Calculated properties

## BiAs3S6 (P21/m), sheet, 1 layer
r2SCAN+D3(BJ) results
cleavage energy E<sub>cl</sub>: 0.44 J/m2

## intermetallic CsLiTlBi(11-20) surface (R3m), 7.3 Å thick layer
BEEF-vdW results
ionization potential: 3.34 eV

## Cu2GeSSe2 (Cmc21)
BLYP results
remark: doubtful: it includes the strain energy of another functional's geometry
E<sub>form</sub>: -0.17 eV per atom

## intermetallic NbIr (P4/mmm)
HSE06 results
density of states within about 0.4 eV of the Fermi energy: 0.656 states/eV per atom

## intermetallic MgPdAuZn, (110) film, ≈13 Å thick, Au → Pt substitution at the outermost Au sites
PBEsol results
average nearest-neighbor distance ⟨d<sub>NN</sub>⟩: 2.642 Å
thickness excluding van der Waals radii: 11.39 Å
distance from a substituted site to the nearest host atom in the film: 2.566 Å

## Ti2Ag3 (P4/nmm), (110) surface, 9.4 Å film
LDA results
density of states within about 0.2 eV of the Fermi energy: 0.927 states/eV per atom
spin polarisation near the Fermi level: 10.39 %
highest spin moment of any atom: 0.744 Bohr magnetons

## L12 TiPt3 (Pm-3m), Li substituting for Ti, 1 in 8
PBEsol results
remark: doubtful
density of states within about 0.4 eV of the Fermi energy: 0.430 states/eV per atom

## Sr2UCu2S5 (C2/m), neutral Cu vacancy, 30-atom cell
PBEsol results
net magnetic moment of the simulation cell (spin only): 5 Bohr magnetons
highest spin moment of any atom: 1.562 Bohr magnetons